According to r2SCAN meta-GGA, the V_Ti–F complex in TiN [Fm-3m] (F coordination: 3 Ti + 4 N) (remark: rough, from a coarse k-mesh) has a relaxation volume ΔV_rel of 4.2 Å3. At the r2SCAN meta-GGA level, the N–vacancy pair (V_Si–N_Si) in Si (most stable geometry for each charge state) shows a defect relaxation volume for q = 0 of -32.7 Å3, a lowest (most negative or least positive) strain derivative of the formation energy among defect orientations, (001) biaxial tension, q = 0 of 205 meV/%, a maximum dE_f/dε over defect orientations for biaxial tensile strain in the (001) plane, charge state 0 of 341 meV/%, a rate of change of the formation energy with uniaxial-stress tensile strain along [110], q = 0, lowest value over orientations of 17 meV/% and a dE_f/dε for uniaxial stress ∥ [110] (ε > 0 in tension, q = 0, max. over orientations) of 303 meV/%. At the DD-r²SCAN level, interstitial N in wurtzite ZnO [P63mc] (in its lowest form at each charge) (remark: not checked against measurements) shows a defect relaxation volume for q = 0 of 11.6 Å3, a strain derivative of the formation energy in charge state 0 under tensile biaxial strain in the (001) plane of -128 meV/%, a rate of change of the formation energy with uniaxial-stress tensile strain along [100], q = 0, lowest value over orientations of -47 meV/% and a dE_f/dε for uniaxial stress ∥ [100] (ε > 0 in tension, q = 0, max. over orientations) of -12 meV/%. According to GGA-PBEsol, an Au atom occupying a Co lattice site in fluorite-type CoSi2 [Fm-3m] (remark: not checked against measurements) has a relaxation volume ΔV_rel of 11.7 Å3, a slope of the defect formation energy versus biaxial strain in the (001) plane (tensile positive) of -111 meV/% and a strain derivative of the defect formation energy under uniaxial tension along [100] of -34 meV/%. According to HSE06 hybrid DFT, a C atom occupying a N lattice site in BN [F-43m] (most stable geometry for each charge state) (remark: not checked against measurements) has a defect relaxation volume for q = 0 of 2.2 Å3, a strain derivative of the formation energy in charge state 0 under tensile biaxial strain in the (001) plane of -85 meV/%, a rate of change of the formation energy with uniaxial-stress tensile strain along [110], q = 0, lowest value over orientations of -55 meV/% and a dE_f/dε for uniaxial stress ∥ [110] (ε > 0 in tension, q = 0, max. over orientations) of -31 meV/%. According to r2SCAN meta-GGA, Li on Ga's site next to Li on Ga's site in β-Ga2O3 [C2/m] (in its lowest form at each charge) (remark: not checked against measurements) has a relaxation volume in charge state -1 with the Fermi level at the valence band maximum of 6.4 Å3 and a defect relaxation volume in charge state -1 at E_F = E_CBM of -0.8 Å3. At the HSE06 hybrid DFT level, interstitial Na in 4H-SiC (most stable configuration on the diffusion path) (remark: not checked against measurements) shows a relaxation volume in charge state +1 with the Fermi level at the valence band maximum of 10.9 Å3 and a defect relaxation volume in charge state +1 at E_F = E_CBM of 11.3 Å3. At the HSE06 hybrid DFT level, a Ge atom occupying a N lattice site in beta-Si3N4 [P6_3/m] (most stable geometry for each charge state) (remark: not checked against measurements) shows a relaxation volume in charge state +3 with the Fermi level at the valence band maximum of 3.5 Å3, a defect relaxation volume in charge state +3 at E_F = E_CBM of 10.1 Å3, a change in formation energy per unit tensile biaxial strain in the (001) plane for charge state +3 with the Fermi level at the valence band maximum of -303 meV/%, a strain sensitivity of the defect formation energy under [100] uniaxial tensile stress, signed minimum over orientations (q = +3, Fermi level at VBM) of -136 meV/% and a maximum strain derivative of the defect formation energy over orientations, uniaxial tension along [100], charge state +3, Fermi level at the VBM of -25 meV/%. At the DD-r²SCAN level, the W–F complex (W_Hf–F_O) in ordered Hf0.5Zr0.5O2 [Pc] (ordered alloy, lowest-energy configuration for each charge state) (remark: not checked against measurements) shows a defect relaxation volume for q = 0 of 3.5 Å3. According to r2SCAN meta-GGA, W on Hf's site next to interstitial H in monoclinic HfO2 [P21/c] (in its lowest form at each charge) (remark: not checked against measurements) has a defect relaxation volume for q = 0 of -2.6 Å3. At the DD-r²SCAN level, a Hf atom occupying an Al lattice site in AlN (most stable geometry for each charge state) (remark: not checked against measurements) shows a relaxation volume in charge state +1 with the Fermi level at the valence band maximum of 7.9 Å3, a defect relaxation volume in charge state +1 at E_F = E_CBM of 14.9 Å3, a change in formation energy per unit tensile biaxial strain in the (001) plane for charge state +1 with the Fermi level at the valence band maximum of -116 meV/% and a linear coefficient of E_f(ε) for uniaxial stress in the [100] direction, ε > 0 in tension, charge state +1, ε_F at the VBM of -41 meV/%. At the r2SCAN meta-GGA level, interstitial Co in corundum (Al2O3) (most stable geometry for each charge state) (remark: not checked against measurements) shows a relaxation volume in charge state +2 with the Fermi level at the valence band maximum of 12.4 Å3 and a defect relaxation volume in charge state +2 at E_F = E_CBM of 28.3 Å3. According to DD-r²SCAN, an Y atom occupying a Ga lattice site in InGaZnO4 [P2/m] (ordered cations, ground-state configuration in each charge state) (remark: not checked against measurements) has a defect relaxation volume for q = 0 of 13.5 Å3, a strain derivative of the formation energy in charge state 0 under tensile biaxial strain in the (001) plane of -79 meV/% and a dE_f/dε (uniaxial stress ∥ [100], tensile ε > 0, q = 0) of -5 meV/%. According to r2SCAN meta-GGA, interstitial Zn in Ge (most stable geometry for each charge state) has a relaxation volume in charge state +2 with the Fermi level at the valence band maximum of 17.4 Å3, a defect relaxation volume in charge state +2 at E_F = E_CBM of 32.3 Å3, a change in formation energy per unit tensile biaxial strain in the (001) plane for charge state +2 with the Fermi level at the valence band maximum of -101 meV/% and a linear coefficient of E_f(ε) for uniaxial stress in the [110] direction, ε > 0 in tension, charge state +2, ε_F at the VBM of -50 meV/%. At the r2SCAN meta-GGA level, Zn at a substitutional site in C [Fd-3m] (most stable geometry for each charge state) shows a relaxation volume in charge state -2 with the Fermi level at the valence band maximum of 10.6 Å3, a defect relaxation volume in charge state -2 at E_F = E_CBM of 9.0 Å3, a change in formation energy per unit tensile biaxial strain in the (001) plane for charge state -2 with the Fermi level at the valence band maximum of -535 meV/% and a linear coefficient of E_f(ε) for uniaxial stress in the [110] direction, ε > 0 in tension, charge state -2, ε_F at the VBM of -264 meV/%. According to HSE06 hybrid DFT, a vacancy of O in rutile GeO2 [P42/mnm] (in its lowest form at each charge) (remark: not checked against measurements) has a relaxation volume in charge state +2 with the Fermi level at the valence band maximum of 3.6 Å3, a defect relaxation volume in charge state +2 at E_F = E_CBM of 20.5 Å3, a change in formation energy per unit tensile biaxial strain in the (001) plane for charge state +2 with the Fermi level at the valence band maximum of -56 meV/% and a linear coefficient of E_f(ε) for uniaxial stress in the [100] direction, ε > 0 in tension, charge state +2, ε_F at the VBM of -15 meV/%. According to RPBE, a Fe atom occupying a Ru lattice site in B2 RuAl [Pm-3m] (remark: not checked against measurements) has a relaxation volume ΔV_rel of -0.5 Å3, a solute local moment of 2.4 μ_B, a difference in total spin moment between the defective and perfect supercells, M(defect) − M(perfect) of 2.2 μ_B, a slope of the defect formation energy versus biaxial strain in the (001) plane (tensile positive) of 6 meV/% and a strain derivative of the defect formation energy under uniaxial tension along [100] of 2 meV/%. According to DD-r²SCAN, interstitial H in bixbyite Sc2O3 (most stable geometry for each charge state) (remark: not checked against measurements) has a relaxation volume in charge state -1 with the Fermi level at the valence band maximum of 3.6 Å3, a defect relaxation volume in charge state -1 at E_F = E_CBM of 2.3 Å3, a change in formation energy per unit tensile biaxial strain in the (001) plane for charge state -1 with the Fermi level at the valence band maximum of -48 meV/%, a strain sensitivity of the defect formation energy under [110] uniaxial tensile stress, signed minimum over orientations (q = -1, Fermi level at VBM) of -29 meV/% and a maximum strain derivative of the defect formation energy over orientations, uniaxial tension along [110], charge state -1, Fermi level at the VBM of -8 meV/%. According to r2SCAN meta-GGA, interstitial C in θ-TaN [P-6m2] (in the lowest form on its migration path) (remark: a rival form or path lies close; not checked against measurements) has a relaxation volume ΔV_rel of 12.7 Å3. At the DD-r²SCAN level, a missing Al atom in rhombohedral LaAlO3 [R-3c] (most stable geometry for each charge state) (remark: rough, as the host's stress is far from linear; not checked against measurements) shows a relaxation volume in charge state -3 with the Fermi level at the valence band maximum of 9.3 Å3, a defect relaxation volume in charge state -3 at E_F = E_CBM of 13.3 Å3, a change in formation energy per unit tensile biaxial strain in the (001) plane for charge state -3 with the Fermi level at the valence band maximum of -178 meV/% and a linear coefficient of E_f(ε) for uniaxial stress in the [100] direction, ε > 0 in tension, charge state -3, ε_F at the VBM of -42 meV/%. At the RPBE level, Ga at a substitutional site in Mo (remark: the same calculation in PBEsol missed its lab check) shows a relaxation volume ΔV_rel of -1.0 Å3, a slope of the defect formation energy versus biaxial strain in the (110) plane (tensile positive) of 17 meV/% and a strain derivative of the defect formation energy under uniaxial tension along [100] of 8 meV/%. According to r2SCAN meta-GGA, C trapped at a vacancy of Co in CoSi [P213] (C next to 2 Co and 4 Si) (remark: rough, from a coarse k-mesh) has a relaxation volume ΔV_rel of 1.2 Å3. At the r2SCAN meta-GGA level, a missing Si atom in HfSi [Pnma] shows a relaxation volume in a 192-site supercell of -3.1 Å3 and a vacancy-to-nearest-Si distance of 2.33 Å. At the HSE06 hybrid DFT level, the vacancy–N complex (V_Y–N_O) in C-type Y2O3 (most stable geometry for each charge state) (remark: not checked against measurements) shows a relaxation volume in charge state +2 with the Fermi level at the valence band maximum of 4.0 Å3, a defect relaxation volume in charge state +2 at E_F = E_CBM of 13.2 Å3, a lowest (most negative or least positive) strain derivative of the formation energy among defect orientations, (001) biaxial tension, charge state +2, Fermi level at the valence band maximum of -50 meV/%, a max. slope of formation energy vs. (001) biaxial tensile strain across orientational variants of the defect, q = +2, E_F = VBM of -22 meV/%, a strain sensitivity of the defect formation energy under [110] uniaxial tensile stress, signed minimum over orientations (q = +2, Fermi level at VBM) of -45 meV/% and a maximum strain derivative of the defect formation energy over orientations, uniaxial tension along [110], charge state +2, Fermi level at the VBM of 28 meV/%. At the r2SCAN meta-GGA level, Y_Al–Al_i complex in Al2Y [Fd-3m] (lowest-energy configuration found) shows a relaxation volume in a 96-site supercell of 44.3 Å3. At the GGA-PBEsol level, a Hf atom occupying a Ni lattice site in MnP-type NiSi (remark: not checked against measurements) shows a relaxation volume ΔV_rel of 14.6 Å3, a slope of the defect formation energy versus biaxial strain in the (001) plane (tensile positive) of -147 meV/% and a strain derivative of the defect formation energy under uniaxial tension along [100] of -48 meV/%. At the RPBE level, the Au–vacancy pair (V_Ir–Au_Ir) in Ir (most stable configuration on the diffusion path) (remark: the same calculation in PBEsol missed its lab check) shows a relaxation volume ΔV_rel of -2.2 Å3. At the HSE06 hybrid DFT level, a Bi atom occupying a Si lattice site in quartz (SiO2) [P3_221] (most stable geometry for each charge state) (remark: a doubtful state; not checked against measurements) shows a relaxation volume in charge state -1 with the Fermi level at the valence band maximum of 33.7 Å3, a defect relaxation volume in charge state -1 at E_F = E_CBM of 16.9 Å3, a change in formation energy per unit tensile biaxial strain in the (001) plane for charge state -1 with the Fermi level at the valence band maximum of -145 meV/%, a strain sensitivity of the defect formation energy under [100] uniaxial tensile stress, signed minimum over orientations (q = -1, Fermi level at VBM) of -97 meV/% and a maximum strain derivative of the defect formation energy over orientations, uniaxial tension along [100], charge state -1, Fermi level at the VBM of -16 meV/%. At the r2SCAN meta-GGA level, Cl on Ni's site in Ni2Si [Pnma] (the 4c Ni site whose nearest neighbor is Si at 2.32 Å) shows a relaxation volume in a 192-site supercell of 11.7 Å3, a separation between the defect atom and its nearest Ni neighbour of 2.15 Å, a displacement of the Cl defect atom from its site center of 0.63 Å and a Q_Bader(Cl), defect atom of -0.71 e. At the r2SCAN meta-GGA level, interstitial N in PtAl [P213] shows a relaxation volume in a 216-site supercell of 11.9 Å3, a separation between the defect atom and its nearest Al neighbour of 1.81 Å and a Q_Bader(N), defect atom of -1.69 e. At the HSE06 hybrid DFT level, interstitial H in zinc-blende ZnSe [F-43m] (in its lowest form at each charge) (remark: not checked against measurements) shows a relaxation volume in charge state -1 with the Fermi level at the valence band maximum of 4.1 Å3, a defect relaxation volume in charge state -1 at E_F = E_CBM of -7.5 Å3, a lowest (most negative or least positive) strain derivative of the formation energy among defect orientations, (001) biaxial tension, charge state -1, Fermi level at the valence band maximum of -17 meV/%, a max. slope of formation energy vs. (001) biaxial tensile strain across orientational variants of the defect, q = -1, E_F = VBM of -7 meV/%, a strain sensitivity of the defect formation energy under [110] uniaxial tensile stress, signed minimum over orientations (q = -1, Fermi level at VBM) of -16 meV/% and a maximum strain derivative of the defect formation energy over orientations, uniaxial tension along [110], charge state -1, Fermi level at the VBM of 9 meV/%. According to RPBE, Cu at a substitutional site in Rh (remark: the same calculation in PBEsol missed its lab check) has a relaxation volume ΔV_rel of -1.3 Å3, a slope of the defect formation energy versus biaxial strain in the (111) plane (tensile positive) of 28 meV/% and a strain derivative of the defect formation energy under uniaxial tension along [100] of 8 meV/%.